First-principles data

Ni2Si, (100) film, about 8 Å thick, with Pt for the outermost Ni by PBEsol+DMFT => largest long-lived d-shell local moment in the paramagnetic state 0.043 μB, largest instantaneous d-electron local moment 0.974 μB, m*/m_band 1.153
Cu1 Fe1 Se2 [P4̄2m, tetragonal], magnesium substituting for copper (6-fold site), 1 out of 8 by DFT (r2SCAN) => lattice parameter a 5.546 Å, unit cell dimension c 5.563 Å, mean distance between the dopant and its 6 nearest neighbours 2.676 Å, volume change per atom 2.684 %
YZnGa3 [I4mm], (100) surface, 12.5 Å film by hybrid DFT (HSE06) (remark: doubtful: it includes the strain energy of another functional's geometry) => surface energy γ 0.73 J m⁻²
Ba2 O18 Ru7 [P1̄, triclinic], tin substituting for ruthenium (site 4 of 4), 1 out of 7 by r²SCAN+D3(BJ)-ATM (remark: doubtful: it includes the strain energy of another functional's geometry) => ΔE_sub -1.70 eV
(1 0 1)-oriented Ge4 Ni1 surface [P4/nbm, tetragonal], d_slab = 5.7 Å by DFT-PBEsol => surface energy γ 0.80 J m⁻²
K2NaNbSe4 [I-42m], (100) surface, 12.0 Å film by hybrid DFT (HSE06) => average nearest-neighbor distance ⟨dNN⟩ 2.707 Å, extent of the slab's atomic coordinates along the surface normal 10.81 Å, shortest interatomic distance d_min 2.392 Å
chalcopyrite CuAlSe2 [I-42d], Te substituting for Al, 25% Te by hybrid DFT (HSE06) => computed largest energy gap near the Fermi level 0.356 eV, computed ε(lowest unoccupied) − ε(highest occupied) 0.000 eV [experiment: undoped CuAlSe2 (chalcopyrite, I-42d): band gap 2.67 eV]
MgZnSe2 [Pna21], (010) surface, 8.2 Å film by DFT (r2SCAN) => E_vac − E_VBM 6.36 eV
Co4 Fe1 [P3̄m1, trigonal], ruthenium substituting for iron, dopant: Ru, 16.7% by DFT-PBEsol => DOS near EF (about ±0.4 eV) 1.264 states/eV per atom, spin polarization P close to the Fermi level -17.37 %, total spin moment per cell 45.18 μB, maximum site-projected spin moment 2.186 μB
Hg1 Na2 Se2 [I4/mmm, tetragonal] by DFT (r2SCAN) => lattice parameter a 4.234 Å, unit cell dimension c 16.36 Å
C1 Ga1 Ti3 [Cmmm, orthorhombic], neutral carbon vacancy defect, 30-atom simulation cell by DFT (LDA) => DOS near EF (about ±0.4 eV) 0.829 states/eV per atom
La4 Sb1 Se3 [Pmmm, orthorhombic], chlorine substituting for selenium (site 2 of 2), 1 out of 12 by DFT (r2SCAN) => lattice parameter a 4.402 Å, b-axis lattice constant 6.231 Å, unit cell dimension c 8.794 Å, mean distance between the dopant and its 6 nearest neighbours 3.197 Å, volume change per atom -0.248 %